Task: estimate the r2SCAN+rVV10 result for Al2WSi2O3N4 (P3m1) (temperature: 300).
Answer: κ_L (avg., isotopically pure, 300 K, r2SCAN-BTE) 76.95 W/(m·K), τ_4ph⁻¹/τ_tot⁻¹ for heat-carrying modes (r2SCAN-BTE, T = 300 K) 4.9 % and phonon MFP at 50% of cumulative κ_L at 300 K from the Boltzmann transport equation with r2SCAN 125.9 nm

Task: estimate the BSE on r2SCAN result for Ca2(O2)F2 (P-1).
Answer: O K-edge linear dichroism 16.47 Mb and Bethe-Salpeter exciton binding energy E_b of the first O 1s absorption peak 5.3 eV

Q: What does r2SCAN+U give for Mn2Ti3GeO12 (Cmmm)?
A: The E_f is -2.6 eV per atom.

Q: What does r2SCAN with the gap of HSE06, with independent particles give for spinel Sn3N4?
A: The optical constant k of the film at 193 nm is 0.96 and the optical constant n of the film at a wavelength of 193 nm is 2.88.